First-principles data

RhSi [Pnma], added P atom, having taken the site of one Si, which it pushed off
functional: RPBE
remark: not checked against measurements; a lower pair with a displaced host atom isn't counted; may not be converged with the cell's size; may depend on the cell's size; probably only metastable against splitting into two defects
ΔE_f relative to the most stable P site (Rh-rich limit set by E_f = 0 for a native defect): 4.38 eV
ΔE_f relative to the most stable P site (Si-rich limit set by E_f = 0 for a native defect): 1.54 eV
E_f − E_f,min for P sites at mid-range chemical potentials: 2.96 eV